Calculations on Ti4S5O (C2) with r²SCAN yield a density of states N(E) averaged over approximately EF ± 0.4 eV of 0.581 states/eV per atom, a Voigt–Reuss–Hill shear modulus of 55.79 GPa, an aggregate Young's modulus Y (VRH) of 137.6 GPa, a maximum zone-centre phonon frequency ω_max of the modelled cell of 440.2 1/cm, a Hill-averaged Poisson ratio of 0.233 and a polycrystalline longitudinal sound velocity of 6.587 km/s.

With LDA, we obtain for WSnZn2Mg2O8 (C2/m) a density of states N(E) averaged over approximately EF ± 0.4 eV of 0.296 states/eV per atom.

With r2SCAN-L, we obtain for RhPd2Ni3Ca6 (Immm) a density of states N(E) averaged over approximately EF ± 0.4 eV of 0.534 states/eV per atom.

With r²SCAN, we obtain for NiRh2Al (P4/mmm) (remark: doubtful: a missing or small moment may come from starting with too little spin, or none) a density of states N(E) averaged over approximately EF ± 0.4 eV of 0.901 states/eV per atom.

Calculations on VTeSe (P2/m) with rVV10 yield a density of states N(E) averaged over approximately EF ± 0.4 eV of 0.770 states/eV per atom, a spin polarization near the Fermi level of 28.95 % and a maximum spin magnetic moment on a single atom of 1.191 Bohr magnetons.

With rev-vdW-DF2, we obtain for Bi2Sc6PS3 (C2/m) a density of states N(E) averaged over approximately EF ± 0.4 eV of 0.458 states/eV per atom.

With PBEsol, we obtain for Pt2B (Pnnm) a density of states N(E) averaged over approximately EF ± 0.4 eV of 0.310 states/eV per atom and a maximum zone-centre phonon frequency ω_max of the modelled cell of 640.5 1/cm.

With LDA, we obtain for Nb2TiPtS8 (P3m1) (-1.2% biaxial strain parallel to (0001)) a density of states N(E) averaged over approximately EF ± 0.4 eV of 0.369 states/eV per atom, a strain energy per atom of 3.203 meV per atom and a mean in-plane stress (negative in compression) of -2.517 GPa.

Calculations on Ni4Cr (I4/m) with r2SCAN+rVV10 yield a density of states N(E) averaged over approximately EF ± 0.4 eV of 1.290 states/eV per atom.

With PBEsol, we obtain for Al4In3P4Sb3 (R3m) a density of states N(E) averaged over approximately EF ± 0.4 eV of 0.143 states/eV per atom.

Calculations on Ti5NbC6 (P-3m1) ([0001] axis strained uniaxially by +3%) with r2SCAN+SOC yield a density of states N(E) averaged over approximately EF ± 0.4 eV of 0.209 states/eV per atom, a strain energy per atom of 13.75 meV per atom and a uniaxial normal stress (compression negative) of 14.04 GPa.

With r²SCAN, we obtain for Ag2Pt3CoSc2 (Fmmm) a density of states N(E) averaged over approximately EF ± 0.4 eV of 0.307 states/eV per atom, a spin polarization near the Fermi level of -28.65 %, a maximum zone-centre phonon frequency ω_max of the modelled cell of 239.0 1/cm and a maximum spin magnetic moment on a single atom of 1.567 Bohr magnetons.

Calculations on RhCu5 (P2/m) with LDA yield a density of states N(E) averaged over approximately EF ± 0.4 eV of 0.536 states/eV per atom.

With HSE06, we obtain for ZrHf5C2 (C2/m) a density of states N(E) averaged over approximately EF ± 0.4 eV of 0.590 states/eV per atom, a maximum zone-centre phonon frequency ω_max of the modelled cell of 611.5 1/cm and a Zr3C–Hf3C mixing energy (Immm endmembers as reference) of 7.127 meV per atom.

With PBEsol, we obtain for PbRh4Y4Si3 (I4mm) a density of states N(E) averaged over approximately EF ± 0.4 eV of 0.694 states/eV per atom.

Calculations on Ir2LuB2N (I4/mmm) with r2SCAN+rVV10 yield a density of states N(E) averaged over approximately EF ± 0.4 eV of 0.182 states/eV per atom.